With r²SCAN+D3(BJ), we obtain for F$_2$H$_4$P$_2$Sn in C2/m (-2% biaxial strain parallel to (001)) a cell volume per atom of 14 Å^3/atom.
Calculations on ordered Mg$_{0.25}$Hg$_{0.75}$Te in I$\bar{4}$2m with HSE12 yield a computed energy band gap of 1.0 eV.
With BEEF-vdW, we obtain for CoFe$_2$Ge in P4/mmm (+0.5% biaxial strain parallel to (100)) a density of states within about 0.2 eV of the Fermi energy of 0.871 states/eV per atom, an average band velocity magnitude at E$_F$ of 2.075 10⁵ m/s, a spin polarisation near the Fermi level of -64.86 %, a largest single-site spin moment (m$_{max}$) of 2.389 Bohr magnetons, a strain energy per atom of 0.155 meV/atom and an average in-plane stress (tensile positive) of 0.433 GPa.
With rVV10, we obtain for AuCl$_6$Zr in P$\bar{1}$ (-3% biaxial strain parallel to (010)) a lowest q = 0 optical phonon frequency ν$_{opt}$ (minus sign if imaginary) of 58.22 cm-1.
With PBEsol, we obtain for AgF$_8$Y$_2$ in C2/m (remark: without LO-TO splitting) a highest-frequency Γ mode without LO–TO splitting of 480 cm-1.
Calculations on N$_3$YZr$_2$ in I4/mmm (biaxially strained by +1% in the (001) plane, cell otherwise fixed) with r2SCAN (remark: without LO-TO splitting) yield a highest-frequency Γ mode without LO–TO splitting of 497 cm-1.
Calculations on BrLa$_3$O$_4$ in P4/mmm (fixed Ac$_3$O$_4$Br cell) with HSE06 yield a computed energy band gap of 4.0 eV.
Calculations on C$_6$Ge$_5$W in C222 with PET-OMAD-S (machine-learned potential) yield a cell volume per atom of 12 Å^3/atom.
Calculations on Cd6ZnSe7 in R3m with HSE06 yield a computed min. direct gap of 1.524 eV.
Calculations on CsIrO2 in R-3m with SevenNet-l3i5 (machine-learned potential) yield a C44 of 29.62 GPa, a Poisson's ratio (Voigt–Reuss–Hill average) of 0.308, a polycrystalline longitudinal elastic wave velocity v$_l$ of 4.398 km s⁻¹, a transverse wave speed c$_T$ in a polycrystalline solid of 2.315 km s⁻¹ and an elastic-constant Debye temperature T$_D$ of 309.0 K.
With rev-vdW-DF2, we obtain for CoWMo6 in C2/m (remark: not the ground state) a net spin moment of 0.2 Bohr magnetons per atom.
With SevenNet-0 (machine-learned potential), we obtain for LiFe2IO6 in R3 (on the lattice of LiNi2IO6) a lowest q = 0 optical phonon frequency ν$_{opt}$ (minus sign if imaginary) of 52.16 cm-1.